Simulation summary

When Mg on Si's site next to Sc on Si's site in 4H-SiC [P63mc] (4H polytype, charge +1, spin 2, on the hexagonal site of Si and the quasi-cubic site of Si, about Cs symmetry, nucleus: Si with 4 C at 1.86 to 1.89 Å, 5.98 Å from the atom with the most spin, mean of 2 alike) is calculated with PBEsol on HSE06 geometries (remark: the ground state is unsure; not a gapped ground state in this method), the Voronoi spin population of the atom is 0.011 electrons.
We ran RPBE//rev-vdW-DF2 on the dissociation of adsorbed Al(CH$_3$CH(CH$_2$)CH$_3$)3 into Al(CH$_3$CH(CH$_2$)CH$_3$)2* plus CH$_3$CH(CH$_2$)CH$_3$* on mixed Al/Ni-terminated NiAl(110) preloaded with 7.3 CO per square nanometre (A = 1.64 nm²) (remark: the barrier may be far too high, as the top wasn't joined to the reactant; any barrier to entering the layer is left out; no saddle, as the path falls straight to the products) and found that its top of the proposed energy profile, with the gas-phase reactant as the zero of energy is 2.61 eV.
When SiH3SiH2 adsorbed on Si-terminated CoSi2(111) precovered with 3.4 (EtCp) per nm² (1.49 nm² cell) is calculated with r2SCAN+rVV10//rev-vdW-DF2 (remark: the same calculation in rev-vdW-DF2 missed its lab check on clean surfaces; a bond is so stretched that an adsorbate may be little more than its pieces; the layer has a lower arrangement that the search missed; the clean surface was searched harder than the layer; the clean surface's cell may differ in width), the weakening of adsorption relative to the clean surface (positive if weaker) is 1.44 eV.
When Na diffusion by exchange with a vacancy in NbN [P-6m2, hexagonal] (occupying the Nb lattice site, associated with a missing Nb atom) is calculated with r²SCAN (remark: not checked against measurements; a structure wasn't relaxed in its final electronic state; activation energies built on it missed their lab check), the migration energy in the (001) plane is 2.66 eV, the upper bound on the migration barrier for three-dimensional diffusion is 3.85 eV and the highest transition-state energy among the impurity hops, referenced to the ground-state impurity–vacancy complex is 0.64 eV.
We ran HSE06 on r2SCAN geometries on an O atom (bonded to 2 Ga and 1 Zn at 1.82 to 2.18 Å) in amorphous Ga-Zn oxide (Ga:Zn = 1:1) (defect-free, quenched sample 3) (remark: such values missed their lab check; a learned potential made the glass) and found that its C_Q (e²qQ/h) of ¹⁷O is 4.07 MHz.
When the band of the N-H stretch of NH bonded to Hf and Si (one mode per cell) at the reacting site after the step N-H* + N-Hf(NH2)3* → (N)2Hf(NH2)2* + NH3 (earlier: HfCl4 binds at N-H and loses Cl as HCl, then NH3 replaces the grafted group's Cl with NH2, releasing HCl (three times)) on (0001) face of beta-Si$_3$N$_4$ carrying 6.0 NH$_2$ sites and 6.0 NH sites per nm² (simulation cell of 1.5 nm²) is calculated with rev-vdW-DF2 (remark: not checked against measurements; the product may have lower forms), the out-of-plane IR intensity per cell is 0.0 km/mol.
When the ligand redistribution ReF$_6$(g) + SiH$_2$Cl$_2$(g) → ReHF$_5$(g) + SiHCl$_2$F(g) is calculated with ωB97X-D3(BJ), the reacting Re-F bond length in reactant 1 is 1.82 Å, the Mayer bond order (MBO) of the reactive Re–F bond in the first reactant is 1.07, the Re partial charge in the first reactant (Hirshfeld scheme) is 0.92 e, the length of the reacting Si–H bond in the second reactant is 1.47 Å, the Mayer's bond order for the reacting silicon-hydrogen bond in the second-listed reactant is 0.94 and the q(Si) (Hirshfeld, second reactant) is 0.35 e.
We ran PBEsol on the band of the O-H stretch of weakly hydrogen-bonded OH bonded to Al (3 modes per cell) at the reacting site before the step O-H* + Hf(NMe2)4 → O-Hf(NMe2)3* + HNMe2 on (10-10) face of AlN whose topmost Al atoms each carry one OH and whose topmost N atoms each carry one H (simulation cell of 0.9 nm²) (remark: not checked against measurements; rough, from few k-points) and found that its I$_{IR}$ per cell (in-plane, x + y) is 520 km/mol.
We ran r2SCAN+rVV10 on the reaction GeH4(g) → GeH3* + H* (dissociative adsorption; GeH3 goes to the In rest atom and H to the In adatom) at an adatom and the nearest rest atom (bare In and bare In) on clean InN(0001) with a 2×2 In-adatom reconstruction (surface supercell of 1.30 nm²) (remark: not checked against measurements; its electronic state is in doubt; the path was followed in a higher electronic state) and found that its reaction energy ΔE, separated reactants → product is -1.36 eV.
When an O atom (bonded to 4 Hf at 2.03 to 2.46 Å; 3.2 Å from the defect's centre; 4.5 Å into the amorphous HfO2 from the electrode's outer plane) at Cl on O's site (1.9 Å into the amorphous HfO2 from the electrode's outer plane) in a stack of amorphous HfO2 between Ti3AlC(001) electrodes is calculated with LAK ΔSCF on r2SCAN geometries (remark: atoms' shifts narrowly missed their lab check; one small model of the interface; the stack's own moments are left out; the shift's zero is unsure by a few tenths of an eV), the O 1s CLS vs. the mean BE 3–5.5 Å from the metal in defect-free a-HfO$_2$ is -0.20 eV.
When an O atom (bonded to 3 In and 1 Zn; 3.52 Å from the defect) at interstitial H (charge +1; as a hydroxyl; nearest metals Zn at 2.5 Å, In at 2.6 Å, In at 2.6 Å, In at 3.0 Å and Zn at 3.2 Å) in amorphous In-Zn oxide (In:Zn = 5:1) is calculated with r²SCAN (remark: not checked against measurements; a learned potential made the glass; without the cell's charged background, about 0.2 eV higher per unit of positive charge; with the core hole its sign may differ), the O 1s binding energy shift in the initial-state approximation, relative to the O mean in the pristine film is 0.35 eV and the O 1s binding energy shift without final-state effects, relative to the same atom in the absence of the defect is 0.03 eV.
We ran HSE06 on the Si-vacancy pair (Si$_\text{Hf}$–V$_\text{O}$) in ferroelectric orthorhombic HfO$_2$ (charge +1, spin 1/2, on the O site with 4 Hf at a mean 2.18 Å, about C1 symmetry, nucleus: O with 4 Hf at 2.12 to 2.32 Å, 4.11 Å from the atom with the most spin) (remark: the electron may be partly the host's own) and found that its ¹⁷O hyperfine coupling (A$_{xx}$ + A$_{yy}$ + A$_{zz}$)/3 is -6.85 MHz, its anisotropic ¹⁷O hyperfine coupling constant b (A∥ = a + 2b) is -2.84 MHz, its Voronoi spin population of the atom is 0.047 electrons, its s-projected spin magnetization within the atom's PAW sphere is 0.001 electrons and its p-projected spin magnetization within the atom's PAW sphere is 0.009 electrons.
When N on Si's site near the interface of Si3N4 on Si(001) (4.3 Å into the Si from interface 1) is calculated with HSE06 (remark: one site in one model; this method missed its lab check), the +1/-1 trap level above the silicon valence band edge is 1.01 eV.
When randomly distributed substitutional Zn on W sites in W [Im-3m, cubic] (6.0 defects per 100 lattice sites) is calculated with PBEsol, the minimum interatomic distance r$_{min}$ for Zn-Zn pairs is 2.63 Å, the minimum interatomic distance r$_{min}$ for Zn-W pairs is 2.67 Å and the minimum interatomic distance r$_{min}$ for W-W pairs is 2.65 Å.
We ran HSE06 on an O substitutional on As in luzonite-type Ga$_{0.75}$Al$_{0.25}$As (atomically ordered alloy) and found that its shortest O–Al bond length, q = +1 is 1.85 Å, its off-center displacement of O (charge state +1) is 0.49 Å, its shortest O–Al bond length, q = -1 is 1.73 Å and its off-center displacement of O (charge state -1) is 0.93 Å.
We ran B3LYP-D4/C-PCM on the second transition state for Al–N bond cleavage in the AlN cluster model Al(NH$_2$)$_2$(NH$_3$)-NHAl(NH$_2$)$_2$(NH$_3$) by HF and H$_3$O⁺ in aqueous solution (3 further explicit waters, etchant at 1 mol/L, its parts already together, a path on which the metal first binds the new group; at this point: Al-N breaks) and found that its Al–N(leaving group) distance is 3.179 Å and its abs(ν$_{imag}$) is 117 cm-1.
We ran r²SCAN on an O atom (bonded to 1 In and 2 Ga; to 2 In and 2 Ga without the defect; 2.81 Å from the defect) at an O vacancy (charge +2; the missing O was bonded to 3 In and 1 Ga; nearest metals Ga at 2.3 Å, In at 2.6 Å, In at 2.6 Å, In at 2.6 Å and Zn at 2.7 Å) in amorphous In-Ga-Zn oxide (In:Ga:Zn = 4:1:1) (remark: not checked against measurements; a learned potential made the glass; without the cell's charged background, about 0.2 eV higher per unit of positive charge; with the core hole its sign may differ) and found that its O 1s binding energy shift in the initial-state approximation, relative to the O mean in the pristine film is 0.15 eV and its O 1s binding energy shift without final-state effects, relative to the same atom in the absence of the defect is 0.09 eV.
When a C atom (in CO; bonded to O, and to 3 Ir of the surface) of the adsorbed product of the step CCTBA → CO* + C11H10Co2O5* (CCTBA dissociates at its Co-C bond) on clean Ir(111) (adsorption density 0.98 nm⁻²) is calculated with RPBE ΔSCF on r2SCAN+rVV10 geometries (remark: its lab check passed, but had no case like this; the product may have lower forms), the C 1s binding energy (referenced to the Fermi level, calibrated to one measured line) is 285.40 eV.
We ran r2SCAN ΔSCF on an O atom (of a hydroxyl; neighbours Ga at 1.93 Å (which has 5 O), In at 2.41 Å (7 O); H at 0.971 Å; 0.97 Å from the defect) at interstitial H (charge +1; as a hydroxyl; nearest metals Ga at 2.3 Å, In at 2.7 Å, Ga at 3.1 Å, In at 3.3 Å and Ga at 3.3 Å) in amorphous indium gallium oxide with an atomic In:Ga ratio of 1:2 (remark: a learned potential made the glass; without the cell's charged background, about 0.2 eV higher per unit of positive charge) and found that its ΔE$_B$(O 1s) with respect to the pristine-film O average is 1.74 eV.
When an O atom (bonded to 3 In and 1 Ga; to 2 In and 1 Ga without the defect; 3.45 Å from the defect) at an O vacancy (charge +2; the missing O was bonded to 2 In, 1 Ga and 1 Zn; nearest metals In at 2.3 Å, In at 2.5 Å, Ga at 2.5 Å, Zn at 2.5 Å and In at 3.3 Å) in amorphous indium gallium zinc oxide with an atomic ratio of In:Ga:Zn = 1:2:1 is calculated with LAK on r2SCAN geometries (remark: such values missed their lab check; a learned potential made the glass), the C_Q (e²qQ/h) of ¹⁷O is 2.62 MHz.
When an In atom (bonded to 6 O; 3.09 Å from the defect) at interstitial H (charge -1; as a hydroxyl; nearest metals In at 2.3 Å, In at 2.7 Å, In at 2.7 Å, In at 2.8 Å and In at 3.1 Å) in In$_2$O$_3$ in the amorphous state is calculated with r²SCAN (remark: not checked against measurements; a learned potential made the glass; it may ionize in a larger cell; metals trap two of the electrons, and in HSE06 such forms are almost never as stable as charge +1; includes a lasting rearrangement of the glass; without the cell's charged background, about 0.2 eV higher per unit of positive charge; with the core hole its sign may differ), the In 1s binding energy shift in the initial-state approximation, relative to the In mean in the pristine film is 0.04 eV and the In 1s binding energy shift without final-state effects, relative to the same atom in the absence of the defect is -0.08 eV.
When the C-F pair (C$_\text{O}$–F$_\text{O}$) in alpha-Al$_2$O$_3$ (charge +1, spin 1, about C1 symmetry, nucleus: Al with 5 O at 1.85 to 1.99 Å and 1 C at 1.97 Å, 1.97 Å from the atom with the most spin) is calculated with r2SCAN on HSE06 geometries (remark: the ground state is unsure; the isotropic part lacks core polarization), the ²⁷Al isotropic hyperfine coupling constant is 6.93 MHz and the ²⁷Al anisotropic hyperfine constant b (A∥ = a + 2b) is 3.90 MHz.
We ran r2SCAN with HSE06 band edges on Er on Ga's site in α-Ga2O3 [R-3c] (with the pure elements as reservoirs) (remark: the guest's 4f shell is frozen; not checked against measurements) and found that its ΔH$_f$ (E$_F$ = E$_{VBM}$ + E$_g$/2) is -3.10 eV and its lowest-formation-energy charge state at midgap is 0.00 e.
When interstitial H in tetragonal SrTiO3 [I4/mcm] (charge +1, C1 but nearly C2v symmetry, local vibrational mode: the highest of 2, mainly a stretch of O-H) is calculated with r²SCAN (remark: the perfect host has unstable modes in r2SCAN), the v = 0 → 1 transition wavenumber in this mode's one-dimensional anharmonic potential is 3417 cm-1, the anharmonic wavenumber of the first overtone is 6629 cm-1, the anharmonic v = 0 → 1 transition wavenumber on deuteration (H → D) is 2525 cm-1, the anharmonicity-corrected H/D isotopic wavenumber ratio is 1.353 and the anharmonic frequency shift relative to the harmonic value is -5.4 %.
When CH$_2$CHCHCH$_2$ loss from Ru(CH$_2$CHCHCH$_2$)(CO)$_3$* to give Ru(CO)$_3$* and CH$_2$CHCHCH$_2$* on Ru(0001) with a pre-existing adlayer of 1.9 CH$_2$CHCHCH$_2$ per nm² (A = 1.59 nm²) is calculated with optB88-vdW//rev-vdW-DF2 (remark: the same calculation in rev-vdW-DF2 missed its lab check on clean surfaces' barriers), the TS energy vs. gas-phase reactant is -2.92 eV and the coverage-induced shift of the transition-state energy from its clean-surface value, both relative to the gas phase is 0.81 eV.
We ran harmonic transition-state theory on rev-vdW-DF2 on the reaction EtCpH* → (EtCp)* + H* on Si-terminated NiSi2(111) precovered with 13.0 Si per nm² (1.15 nm² cell, EtCpH: 1-ethylcyclopentadiene) (remark: this method missed its lab check on clean surfaces' barriers; the surface itself rearranges; the barrier may be too high, as the path starts above the reactants' lowest state) and found that its log10(k$_f$/s⁻¹) at 200 °C is 0.8, its log10(k$_f$/s⁻¹) at 300 °C is 3.2 and its log10(k$_f$/s⁻¹) at 400 °C is 4.9.
We ran DD-RSH-CAM on a Ge substitutional on S in stibnite (Sb$_2$S$_3$) (Wyckoff position 4c, coordinated by 3 Sb at an average distance of 2.75 Å) and found that its (4+/2+) thermodynamic transition level above the valence band edge is 0.69 eV, its (4+/2+) thermodynamic transition level below the conduction band edge is 1.12 eV, its (2+/0) thermodynamic transition level above the valence band edge is 0.99 eV, its (2+/0) thermodynamic transition level below the conduction band edge is 0.83 eV, its (0/2−) thermodynamic transition level above the valence band edge is 1.27 eV and its (0/2−) thermodynamic transition level below the conduction band edge is 0.55 eV.
We ran transition-state theory with Eckart tunneling on ωB97M-V//ωB97X-D3(BJ) on the homogeneous gas reaction in which RhCl(CO)$_2$ oxidatively adds HF to afford RhHClF(CO)$_2$ (remark: this method missed its lab check on rates; may be far slower at low pressure) and found that its log10(k$_∞$/k$_{coll}$) at 100 °C is -12.3, its log10(k$_∞$/k$_{coll}$) at 200 °C is -10.5, its log10(k$_∞$/k$_{coll}$) at 300 °C is -9.4 and its log10(k$_∞$/k$_{coll}$) at 400 °C is -8.5.
We ran r²SCAN on the (111) surface of PbTe [Fm-3m] (18.9 Å slab, relaxed in the 1×1 cell, cut between atomic planes 1.89 Å apart, with Te outermost on one side and Pb on the other, on the side cut with Te outermost, for the Pb atom 1.50 Å below the outermost atom) (remark: may depend on the slab's thickness) and found that its outward displacement from the ideal bulk position is 0.64 Å, its lateral atomic relaxation from the bulk-truncated position is 0.00 Å, its Bader charge is 0.68 e and its shortest lead-tellurium distance is 3.06 Å.
When Au at the coincidence interface of Cu(111) with Ta-terminated WC-type TaN(0001) (substituting on the most open Cu site, one solute atom per 0.66 nm², matched at 4:3 surface cells, rotated by 30°, TaN strained by -0.6% and -0.6%) is calculated with r²SCAN (remark: not checked against measurements; an idealized interface, with no sites tried inside the TaN), the energy change on moving the solute from a substitutional site in bulk Cu to the segregation site is -0.03 eV.
When a vacant As site close to the coherent, pseudomorphic Al$_{0.25}$Ga$_{0.75}$As/GaAs(001) interface (distance into Al$_{0.25}$Ga$_{0.75}$As from interface 1: 2.1 Å, first coordination shell of 1 Al and 3 Ga) is calculated with TASK (remark: one site in one model; the same calculation in HSE06 missed its lab check), the effective electron correlation energy, U_eff, of the defect in charge state +2 is -0.39 eV and the effective electron correlation energy, U_eff, of the defect in charge state +1 is 1.09 eV.
We ran r2SCAN-D4//ωB97X-D3(BJ) on Si(CH$_3$)$_3$(N(CH$_3$)$_2$)(g) + CH$_3$CH$_2$OH(g) → Si(CH$_3$)$_3$(OCH$_2$CH$_3$)(g) + HN(CH$_3$)$_2$(g) and found that its H(products) − H(reactants) at 298 K is -53.4 kJ/mol.